First-principles data

| Compound | Symmetry | System | Functional | Remark | Result |
|---|---|---|---|---|---|
| ZrTaSTe₃ | P3m1 | +3% biaxial strain in the (0001) plane | SCAN+rVV10 | - | density of states within about 0.2 eV of the Fermi energy 0.628 states/eV per atom; strain-induced change in total energy 12.84 meV/atom; average in-plane normal stress (+ tensile, − compressive) 2.697 GPa |
| CdIn₂SnAs₃P | P1 | - | r2SCAN | - | ρ 5.359 g/cm³; average distance from each atom to its closest neighbor 2.585 Å; unit-cell edge length a 7.393 Å; b lattice parameter 7.404 Å; unit-cell edge length c 8.583 Å |
| UIrPb₂ | Immm | - | r2SCAN | doubtful: it relaxed to a cell whose proportions differ from the given one's by over 8% | E_form -0.1 eV/atom |
| TaPd₇ | C2/m | - | EAM (force field) | - | mean atomic volume 15 Å³/atom |
| Ag₃P | Pm3̄m | - | MACE-MPA-0 (machine-learned potential) | - | C11 126.2 GPa; C12 5.91 GPa; C44 -3.59 GPa |
| SnC₂N₄ | Pn3̄m | - | HSE06+BSE | - | electron–hole binding energy of the lowest direct excitonic state 1.775 eV; lowest bright exciton energy 4.011 eV; BSE refractive index at 589 nm 1.733 |
| Ti₂GaN | R3̄m | - | PBEsol | - | C13 100.9 GPa; C33 294.4 GPa; C44 101.7 GPa; ν (Hill average) 0.243; polycrystalline P-wave velocity 7.208 km/s; isotropic aggregate VS 4.199 km/s |
| Tl₂GeI₄ | I4/mmm | - | PBEsol | - | mean atomic volume 39 Å³/atom |